First-principles data

| Formula | Space group | Case | Method | Remark | Result |
|---|---|---|---|---|---|
| Ba1 O6 Sr1 Ti2 | P4/mmm | -1% biaxial strain in the (110) plane | MACE-MPA-0+D3(BJ) (machine-learned potential) | - | energy relative to the unstrained cell 2.979 meV/atom; mean in-plane stress, positive in tension -3.913 GPa |
| ZrSnS4 | - | sheet, +2% uniaxial strain in its plane, at right angles to a shortest lattice vector | PBE | - | energy relative to the unstrained cell 2.480 meV/atom; uniaxial stress, positive in tension 1.031 N/m |
| O3 Sc2 | R-3c | -1% uniaxial strain along [1-100] | PET-OMat-S (machine-learned potential) | - | energy relative to the unstrained cell 0.816 meV/atom; uniaxial stress, positive in tension -2.160 GPa |
| Nb2 O5 | P2₁/m | +2.4% uniaxial strain along [100] | PET-OMAD-S+D3(BJ) (machine-learned potential) | doubtful: it relaxed to a cell whose proportions differ from the given one's by over 8% | energy relative to the unstrained cell 2.178 meV/atom; uniaxial stress, positive in tension 1.590 GPa |
| Hf1 O4 W1 | Pc | +1.2% shear strain between [001] and [010] | SevenNet-0 (machine-learned potential) | - | energy relative to the unstrained cell 0.129 meV/atom; shear stress 0.349 GPa |
| C6 Cd1 Cs2 Fe1 N6 | Fm-3m | -2.4% biaxial strain in the (001) plane | PBE | - | energy relative to the unstrained cell 8.133 meV/atom; mean in-plane stress, positive in tension -2.885 GPa |
| VW3Ge2Si6 | Cm | +2% biaxial strain in the (100) plane, other dimensions held | PET-OMat-S (machine-learned potential) | - | energy relative to the unstrained cell 15.18 meV/atom; mean in-plane stress, positive in tension 8.329 GPa |
| Al6 Mo1 Ti1 | P4/mmm | +2% uniaxial strain along [001], other dimensions held | LDA | doubtful: it includes the strain energy of another functional's geometry | energy relative to the unstrained cell 15.07 meV/atom |
| trigonal Te | - | -0.5% biaxial strain in the (10-10) plane | PBE+D3(BJ) | - | energy relative to the unstrained cell 0.448 meV/atom; mean in-plane stress, positive in tension -0.354 GPa |
| S2 W1 | - | sheet, +1.5% uniaxial strain in its plane, at right angles to a shortest lattice vector, other dimensions held | GFN1-xTB (tight binding) | - | energy relative to the unstrained cell 3.246 meV/atom; uniaxial stress, positive in tension 2.113 N/m |
| In2Ga2AlAs5 | Cm | +0.5% uniaxial strain along [001] | r2SCAN | - | energy relative to the unstrained cell 0.134 meV/atom; uniaxial stress, positive in tension 0.363 GPa |
| Al1 In1 O6 Sc2 | R3 | +0.5% biaxial strain in the (0001) plane | PET-OMAD-S (machine-learned potential) | - | energy relative to the unstrained cell 0.639 meV/atom; mean in-plane stress, positive in tension 1.868 GPa |
| O8 Ti3 Zr1 | P-4m2 | +2.4% biaxial strain in the (001) plane, other dimensions held | rigid-ion Morse (force field) | - | energy relative to the unstrained cell 19.41 meV/atom; mean in-plane stress, positive in tension 9.899 GPa |
| SnSi4Ge5 | Imm2 | +2% biaxial strain in the (001) plane, other dimensions held | r2SCAN | - | energy relative to the unstrained cell 9.336 meV/atom; mean in-plane stress, positive in tension 3.331 GPa |
| Cs1 F3 Tl1 | Fm-3m | -0.8% biaxial strain in the (110) plane | PET-OMAD-S (machine-learned potential) | - | energy relative to the unstrained cell 0.406 meV/atom; mean in-plane stress, positive in tension -0.387 GPa |
| layered hexagonal ScN | - | -3% uniaxial strain along [0001], other dimensions held | AM05 | doubtful: it includes the strain energy of another functional's geometry | energy relative to the unstrained cell 18.80 meV/atom |
| Ce2 O6 Pb1 Sr1 | R3 | -3% biaxial strain in the (11-20) plane | MACE-MPA-0 (machine-learned potential) | - | energy relative to the unstrained cell 12.51 meV/atom; mean in-plane stress, positive in tension -4.153 GPa |
| Al2 N1 P1 | R3m | +1.5% biaxial strain in the (0001) plane, other dimensions held | PBE+D3(BJ) | - | energy relative to the unstrained cell 5.153 meV/atom; mean in-plane stress, positive in tension 3.663 GPa |
| rhombohedral MoS₂ | - | +2.4% uniaxial strain along [11-20] | PBE+D3(BJ) | - | energy relative to the unstrained cell 5.997 meV/atom; uniaxial stress, positive in tension 4.692 GPa |
| Ca5CdO6 | Cm | +1.5% uniaxial strain along [100], other dimensions held | PBEsol | - | energy relative to the unstrained cell 1.889 meV/atom; uniaxial stress, positive in tension 2.519 GPa |
| B1 N1 | P-6m2 | +2.25% shear strain between [1-100] and [0001] | GFN1-xTB (tight binding) | - | energy relative to the unstrained cell 0.003 meV/atom; shear stress 0.007 GPa |
| Hf1 O8 Ti2 W1 | Pmmm | +0.8% biaxial strain in the (001) plane | PET-OMat-S (machine-learned potential) | - | energy relative to the unstrained cell 2.460 meV/atom; mean in-plane stress, positive in tension 4.120 GPa |
| Cd3Zn3S5Se | P3m1 | +2% uniaxial strain along [11-20] | PET-OMat-S (machine-learned potential) | - | energy relative to the unstrained cell 1.767 meV/atom; uniaxial stress, positive in tension 1.173 GPa |
| In1 N2 Sc1 | R-3m | -1.2% biaxial strain in the (0001) plane | PBEsol | - | energy relative to the unstrained cell 5.066 meV/atom; mean in-plane stress, positive in tension -5.534 GPa |